Within SevenNet-0 (machine-learned potential), WCeSr₂S₆ in P4/mmm, No. 123 is found to have a wavenumber of the lowest-lying optical phonon at the Brillouin zone centre (negative if imaginary) of -127.4 cm^-1. La₂ZnP₂Te in P-6m2, No. 187 was studied in PET-MAD-S 1.6 (machine-learned potential), where its wavenumber of the lowest-lying optical phonon at the Brillouin zone centre (negative if imaginary) equals 32.49 cm^-1. Within SevenNet-l3i5 (machine-learned potential), AlCo₂ in P-3m1, No. 164 is found to have a wavenumber of the lowest-lying optical phonon at the Brillouin zone centre (negative if imaginary) of 159.4 cm^-1. Within PET-OMAD-S (machine-learned potential), zinc silicon nitride in R3m, No. 160 is found to have a wavenumber of the lowest-lying optical phonon at the Brillouin zone centre (negative if imaginary) of 173.0 cm^-1. ScCuCl₄ in P2/m, No. 10 was studied in PBE+D3(BJ), where its wavenumber of the lowest-lying optical phonon at the Brillouin zone centre (negative if imaginary) equals -56.03 cm^-1. Sn₄C₃Ge in P-4m2, No. 115 was studied in PET-OMAD-S (machine-learned potential), where its wavenumber of the lowest-lying optical phonon at the Brillouin zone centre (negative if imaginary) equals 65.12 cm^-1. Within PBEsol, Na₃Cl₂Br in P-6m2, No. 187 ((0001) biaxial strain, ε = -1.5%) is found to have a wavenumber of the lowest-lying optical phonon at the Brillouin zone centre (negative if imaginary) of 66.56 cm^-1 and an average high-frequency dielectric constant of 2.718. strontium hafnate in P4/mbm, No. 127 (ε_biax = -4.5% in the (110) plane, all other strains zero) was studied in PET-OMAD-S (machine-learned potential), where its wavenumber of the lowest-lying optical phonon at the Brillouin zone centre (negative if imaginary) equals -91.81 cm^-1.